Calculated properties

Calculations on Ti2Ag2P2S11 [Pnma, no. 62] with r2SCAN+rVV10 yield a theoretical density of 3.45 g/cc, a decomposition energy ΔE_d (compound minus competing phases) of -8 meV/atom and an E_coh of 4.06 eV atom⁻¹.
Calculations on Cs2Pb2ClF5 [P4mm] with r2SCAN meta-GGA yield a theoretical density of 5.28 g/cc and an E_coh of 3.82 eV atom⁻¹.
With r2SCAN meta-GGA, we obtain for Ca2SrLi6O6 [R-3, no. 148] a theoretical density of 3.09 g/cc, a decomposition energy ΔE_d (compound minus competing phases) of 49 meV/atom and an E_coh of 4.56 eV atom⁻¹.
Calculations on BiSbTe2 [P3m1, no. 156] with DFT (PBEsol) yield a theoretical density of 7.50 g/cc and a density of states at the Fermi energy of 0.02 per eV per atom.
With r2SCAN meta-GGA, we obtain for VNb3Lu4O16 [C2, no. 5] a theoretical density of 7.55 g/cc, a decomposition energy ΔE_d (compound minus competing phases) of 13 meV/atom and an E_coh of 6.98 eV atom⁻¹.
Calculations on BiSrI [P4/nmm, no. 129] with DFT (PBE) yield a theoretical density of 6.43 g/cc, a decomposition energy ΔE_d (compound minus competing phases) of -1 meV/atom, an E_coh of 2.98 eV atom⁻¹ and a density of states at the Fermi energy of 0.31 per eV per atom.
With r2SCAN meta-GGA, we obtain for molybdenum triboride [R-3m, no. 166] a theoretical density of 5.83 g/cc, a decomposition energy ΔE_d (compound minus competing phases) of 2 meV/atom, an E_coh of 6.39 eV atom⁻¹ and a density of states at the Fermi energy of 0.11 per eV per atom.
With r2SCAN+rVV10, we obtain for Na3Cl [P4/mmm, no. 123] a theoretical density of 1.50 g/cc, a decomposition energy ΔE_d (compound minus competing phases) of 142 meV/atom, an E_coh of 2.11 eV atom⁻¹ and a density of states at the Fermi energy of 0.28 per eV per atom.
With r2SCAN meta-GGA, we obtain for scheelite-type yttrium orthophosphate a theoretical density of 4.70 g/cc, a decomposition energy ΔE_d (compound minus competing phases) of 67 meV/atom and an E_coh of 6.38 eV atom⁻¹. Experimentally, YPO4 (xenotime, I41/amd) has a density of 4.307 g/cm³ (298 K).
With r2SCAN+rVV10, we obtain for antimony telluroiodide [C2/m, no. 12] a theoretical density of 5.83 g/cc, a decomposition energy ΔE_d (compound minus competing phases) of -27 meV/atom and an E_coh of 2.51 eV atom⁻¹. As measured, SbTeI (orthorhombic) has a density of 5.96 g/cm³ (X-ray density).
With r2SCAN meta-GGA, we obtain for Pd2LuBaP2 [P6_3/mmc, no. 194] a theoretical density of 7.70 g/cc, a decomposition energy ΔE_d (compound minus competing phases) of 27 meV/atom, an E_coh of 4.75 eV atom⁻¹ and a density of states at the Fermi energy of 0.28 per eV per atom.
Calculations on LiMoAlSi [I-4m2] with r2SCAN meta-GGA yield a theoretical density of 4.88 g/cc, an E_coh of 4.12 eV atom⁻¹ and a density of states at the Fermi energy of 0.113 per eV per atom.
With r2SCAN meta-GGA, we obtain for Zn2AuRh [P4/mmm, no. 123] a theoretical density of 12.49 g/cc, a decomposition energy ΔE_d (compound minus competing phases) of -21 meV/atom, an E_coh of 3.36 eV atom⁻¹ and a density of states at the Fermi energy of 0.17 per eV per atom.
Calculations on NaLi5Sn2 [I-42d] with r2SCAN meta-GGA yield a theoretical density of 3.10 g/cc, a decomposition energy ΔE_d (compound minus competing phases) of 70 meV/atom, an E_coh of 2.26 eV atom⁻¹ and a density of states at the Fermi energy of 0.36 per eV per atom.
Calculations on CeZnAsN [P4/nmm] with r2SCAN meta-GGA yield a theoretical density of 6.83 g/cc, a decomposition energy ΔE_d (compound minus competing phases) of -112 meV/atom and an E_coh of 4.42 eV atom⁻¹.
Calculations on AlZnAu2 [Fm-3m, no. 225] with r2SCAN meta-GGA yield a theoretical density of 12.77 g/cc, a decomposition energy ΔE_d (compound minus competing phases) of 63 meV/atom, an E_coh of 3.23 eV atom⁻¹ and a density of states at the Fermi energy of 0.22 per eV per atom.
With r2SCAN meta-GGA, we obtain for TaBaO3Br [Cmc2_1, no. 36] a theoretical density of 6.40 g/cc and an E_coh of 6.27 eV atom⁻¹.
With r2SCAN+rVV10, we obtain for NaZrHO2 [P4mm] a theoretical density of 3.66 g/cc, a decomposition energy ΔE_d (compound minus competing phases) of 177 meV/atom and an E_coh of 5.25 eV atom⁻¹.
Calculations on PbAu2Sb [P-6m2, no. 187] with r2SCAN+rVV10 yield a theoretical density of 12.41 g/cc, a decomposition energy ΔE_d (compound minus competing phases) of 7 meV/atom, an E_coh of 3.43 eV atom⁻¹ and a density of states at the Fermi energy of 0.39 per eV per atom.
Calculations on SnCdPt [F-43m, no. 216] with DFT (PBE) yield a theoretical density of 10.53 g/cc, a decomposition energy ΔE_d (compound minus competing phases) of 0 meV/atom, an E_coh of 3.55 eV atom⁻¹ and a density of states at the Fermi energy of 0.43 per eV per atom.
With r2SCAN meta-GGA, we obtain for Li3PS4 [R3m] a theoretical density of 2.02 g/cc, a decomposition energy ΔE_d (compound minus competing phases) of 67 meV/atom and an E_coh of 3.50 eV atom⁻¹.
With DFT (PBE), we obtain for Cd4AgRbAs2 [R-3m, no. 166] a theoretical density of 5.82 g/cc, a decomposition energy ΔE_d (compound minus competing phases) of 32 meV/atom, an E_coh of 1.72 eV atom⁻¹ and a density of states at the Fermi energy of 0.12 per eV per atom.
With r2SCAN meta-GGA, we obtain for SrRbI3 [Pnma, no. 62] a theoretical density of 3.86 g/cc, a decomposition energy ΔE_d (compound minus competing phases) of 7 meV/atom and an E_coh of 3.14 eV atom⁻¹.
With r2SCAN meta-GGA, we obtain for InRu2Sc [Fm-3m, no. 225] a theoretical density of 9.16 g/cc, an E_coh of 5.06 eV atom⁻¹ and a density of states at the Fermi energy of 1.198 per eV per atom.
With r2SCAN meta-GGA, we obtain for Lu6B4O22C4 [C2/c, no. 15] a theoretical density of 5.35 g/cc, a decomposition energy ΔE_d (compound minus competing phases) of 49 meV/atom and an E_coh of 6.78 eV atom⁻¹.
Calculations on BiAuK2 [Cmcm, no. 63] with r2SCAN+rVV10 yield a theoretical density of 5.87 g/cc, a decomposition energy ΔE_d (compound minus competing phases) of -36 meV/atom and an E_coh of 2.54 eV atom⁻¹.
With r2SCAN+U, we obtain for AlCoY2O6 [R-3, no. 148] a theoretical density of 5.91 g/cc.
With r2SCAN+rVV10, we obtain for ScAgS2 [P-3m1, no. 164] a theoretical density of 4.71 g/cc and an E_coh of 4.80 eV atom⁻¹.
With r2SCAN+rVV10, we obtain for AlInRb2As4 [P4_2/m, no. 84] a theoretical density of 4.37 g/cc, a decomposition energy ΔE_d (compound minus competing phases) of 11 meV/atom and an E_coh of 3.08 eV atom⁻¹.
With r2SCAN meta-GGA, we obtain for Rh6LuGe4 [P-6m2, no. 187] a theoretical density of 10.74 g/cc, a decomposition energy ΔE_d (compound minus competing phases) of -41 meV/atom, an E_coh of 5.52 eV atom⁻¹ and a density of states at the Fermi energy of 0.34 per eV per atom.
Calculations on BeCaSi2 [Cmcm, no. 63] with r2SCAN+rVV10 yield a theoretical density of 2.60 g/cc, a decomposition energy ΔE_d (compound minus competing phases) of 67 meV/atom, an E_coh of 4.23 eV atom⁻¹ and a density of states at the Fermi energy of 0.20 per eV per atom.
With DFT (PBEsol), we obtain for Au2LaBaSb2 [P-3m1, no. 164] a theoretical density of 9.01 g/cc and a density of states at the Fermi energy of 0.47 per eV per atom.